Calculated properties

MACE-MPA-0 (machine-learned potential) gives cubic Cu-Sn compound Cu7Sn (Fm-3m, cubic) a bulk modulus of 123 GPa.

PET-OMat-S (machine-learned potential) gives trigonal Sr-Y-Al compound Sr3YAl8 (P3m1, trigonal) a bulk modulus of 54 GPa.

rVV10 predicts that monoclinic In3GaSe3S (Cm, monoclinic) (+1.5% uniaxial strain along [001]) has a lowest optical phonon at the zone centre (negative if imaginary) of 41.03 cm⁻¹.

DFT-HSE06 gives InGa6As7 (R3m) a calculated band gap of 0.89 eV.

DFT-PBEsol gives tetragonal lanthanum rhodium arsenide LaRhAs (I41md, tetragonal) a lowest optical phonon at the zone centre (negative if imaginary) of 65.18 cm⁻¹.

r²SCAN+SOC gives hexagonal Y-Cu-Al compound YCu3Al2 (P6/mmm, hexagonal) a density of states within about 0.2 eV of the Fermi level of 0.416 states/eV per atom.

PBEsol on HSE06 bands+SOC gives MgCd2WN4 (I-42m) an electron mobility at 300 K (mean over directions) of 94.49 cm²/(V s), an electron mobility at 300 K (in the basal plane) of 88.81 cm²/(V s) and an electron mobility at 300 K (along c) of 105.9 cm²/(V s).

PET-OMat-S (machine-learned potential) predicts that rhombohedral titanium palladium nitride Ti2PdN (R-3m, rhombohedral) has a lowest optical phonon at the zone centre (negative if imaginary) of 80.50 cm⁻¹.